DFT results

## dimer-reconstructed clean (100) surface of germanium, p(2×2) with buckled dimers, etch step CH3F(g) → CH3 (on 1 Ge) + F (on 1 Ge) (CH3F breaking its C-F bond), 1.28 nm² supercell
r2SCAN+rVV10 results
F-C separation at the saddle point (bond broken in the reaction): 1.79 Å
lower bound on the imaginary-mode wavenumber of the transition state: 508 cm⁻¹

## bare (100) surface of MgO, etch step CH2F2(g) → CH2F (on 1 Mg and 1 O) + F (on 1 Mg) (CH2F2 breaking its C-F bond), cell area 1.41 nm²
r2SCAN+rVV10 results
scissile F–C bond length in the transition structure: 1.95 Å
lower bound for the imaginary wavenumber at the transition state: 595 cm⁻¹

## pristine Co(0001) surface, etch step CHF3(g) → CHF2 (on 2 Co) + F (on 3 Co) (CHF3 breaking its C-F bond), 0.84 nm² supercell
r2SCAN+rVV10 results
F-C separation at the saddle point (bond broken in the reaction): 1.96 Å
lower bound on the imaginary-mode wavenumber of the transition state: 413 cm⁻¹

## pristine monoclinic ZrO<sub>2</sub>(-111), etch step CF4(g) → CF3 (on 1 O) + F (on 1 Zr) (CF4 breaking its C-F bond), 1.33 nm² supercell
r2SCAN+rVV10 results
F-C separation at the saddle point (bond broken in the reaction): 1.86 Å
lower bound on the imaginary-mode wavenumber of the transition state: 376 cm⁻¹

## bare monoclinic HfO2(001), etch step CHF3(g) → CHF2 (on 1 Hf and 1 O) + F (on 2 Hf) (CHF3 breaking its C-F bond), 1.06 nm² cell
r2SCAN+rVV10 results
remark: the surface is metastable, as it has a lower form
F-C separation at the saddle point (bond broken in the reaction): 1.94 Å
lower bound on the imaginary-mode wavenumber of the transition state: 719 cm⁻¹

## bare TiO<sub>2</sub>-terminated tetragonal SrTiO<sub>3</sub>(001), etch step CH3F(g) → CH3 (on 1 O) + F (on 1 Ti) (CH3F breaking its C-F bond), 1.21 nm² supercell
r2SCAN+rVV10 results
F-C separation at the saddle point (bond broken in the reaction): 2.06 Å
lower bound on the imaginary-mode wavenumber of the transition state: 525 cm⁻¹

## pristine Cu(111) surface, etch step CH3F(g) → CH3 (on 3 Cu) + F (on 3 Cu) (CH3F breaking its C-F bond), 0.88 nm² supercell
r2SCAN+rVV10 results
F-C separation at the saddle point (bond broken in the reaction): 1.99 Å
lower bound on the imaginary-mode wavenumber of the transition state: 499 cm⁻¹

## bare (10-10) surface of AlN, etch step CH2F2(g) → CH2 (on 1 N) + 2 F (each on 1 Al) (CH2F2 breaking its C-F bond), cell area 0.93 nm²
r2SCAN+rVV10 results
scissile F–C bond length in the transition structure: 1.99 Å
lower bound for the imaginary wavenumber at the transition state: 216 cm⁻¹

## bare amorphous InGaZnO4, etch step CF4(g) → CF3 (on 1 O) + F (on 1 Ga and 1 Zn) (CF4 breaking its C-F bond), 1.16 nm² cell
r2SCAN+rVV10 results
remark: one patch of a glass that a learned potential made
scissile F–C bond length in the transition structure: 1.99 Å
lower bound for the imaginary wavenumber at the transition state: 306 cm⁻¹

## uncovered (0001) surface of beta-phase Si<sub>3</sub>N<sub>4</sub>, etch step CHF3(g) → CHF (on 1 N) + 2 F (each on 1 Si), with the surface's Si-N parted (CHF3 breaking its C-F bond), cell area 1.50 nm²
r2SCAN+rVV10 results
remark: the surface is metastable, as it has a lower form
scissile F–C bond length in the transition structure: 2.41 Å

## pristine Pd(111) surface, etch step CH3F(g) → CH3 (on 1 Pd) + F (on 3 Pd) (CH3F breaking its C-F bond), 1.05 nm² supercell
r2SCAN+rVV10 results
remark: r2SCAN+rVV10's magnetism here may be an artefact
F-C separation at the saddle point (bond broken in the reaction): 1.87 Å
lower bound on the imaginary-mode wavenumber of the transition state: 630 cm⁻¹